DFT results

GaTi2 (P63/mmc) by MS2 -> computed band gap 0.00 eV
BaZrAs2O8 (P-3) by DFT-HSE06 -> computed band gap 5.89 eV
Al3In2N5 (R-3m), +2% strain along the [11-20] axis, no transverse cell relaxation by DFT-r2SCAN -> computed band gap 2.68 eV
SbTe2 (C2/m) by HSE06+D3(BJ) -> computed band gap 0.42 eV
MoTaCN (Pmm2) by r2SCAN-L -> computed band gap 0.00 eV
Au2AgZn (R-3m) by r2SCAN+D3(BJ) -> computed band gap 0.00 eV
VRbOBr3Cl (P1) by DD-PBE0+SOC -> computed band gap 2.67 eV
Au2WNb (Pmmm), using the NbWIr2 cell parameters by OFR2 -> computed band gap 0.00 eV